| compound | system | method | remark | minimum segregation energy over all sites, relative to a substitutional site in bulk Cu (negative if bound) [eV] |
|---|---|---|---|---|
| F at the Σ27(115)[1-10] STGB in fcc Cu | A = 1.00 nm² per solute | PBEsol | the same calculation in r2SCAN missed its lab check | -0.36 |